DFT results

Within DFT-LDA, Co2 In1 Sn1 in P4mm (at p = 4 GPa) is found to have a density of states N(E) averaged over approximately EF ± 0.2 eV of 1.498 states/eV per atom, a Fermi velocity averaged over the Fermi surface of 1.696 10⁵ m/s, a spin polarization near EF of -65.93 % and a largest on-site spin moment of 0.995 Bohr magnetons.
Within GGA-PBE, CoPd in R-3m is found to have a volumetric mass density of 10.27 g cm⁻³, an average nearest-neighbour interatomic distance of 2.649 Å, a lattice parameter along the a axis of 2.679 Å, a lattice parameter c of 12.90 Å and an avg. NN distance at the Pd site (12 neighbors) of 2.664 Å.
Se4 Sn1 V1 in P2/m (-3% axial strain in the [010] direction) was studied in PBE+rVV10L, where its density of states N(E) averaged over approximately EF ± 0.4 eV equals 0.543 states/eV per atom and its largest on-site spin moment equals 1.024 Bohr magnetons.
Within GGA-PBEsol, Mg2PdZn in P4/mmm is found to have an average volume per atom of 16.3 Å³/atom.